Cu1 Ir1 Mg4 (space group I422), external pressure of 2.5 GPa by PBEsol (remark: without LO-TO splitting) => highest Γ-point phonon frequency 314 cm^-1
Mg2PbZnSe4 (space group I-42m), on the lattice of Mg2HgZnSe4 by PBEsol (remark: without LO-TO splitting) => highest Γ-point phonon frequency 304 cm^-1
F5 In1 Sn1 (space group Immm), +1.5% equibiaxial strain in (001) by r2SCAN (remark: without LO-TO splitting) => highest Γ-point phonon frequency 575 cm^-1
SrNiZn2 (space group R3m) by PET-OMat-S (machine-learned potential) (remark: without LO-TO splitting) => highest Γ-point phonon frequency 217 cm^-1
Cu3 Mg1 Pd2 (space group P4/mmm) by r2SCAN (remark: without LO-TO splitting) => highest Γ-point phonon frequency 284 cm^-1
Li1 O3 Ta1 (space group Pm3̄m) by r²SCAN+D3(BJ) (remark: without LO-TO splitting) => highest Γ-point phonon frequency 618 cm^-1
Au2 Cu1 Mg3 (space group Cmmm), at the lattice parameters of Mg₃Ir₂Cu by PET-OMat-S (machine-learned potential) (remark: without LO-TO splitting) => highest Γ-point phonon frequency 337 cm^-1
Be2 F6 Mg1 (space group P3̄1m) by PBEsol (remark: without LO-TO splitting) => highest Γ-point phonon frequency 635 cm^-1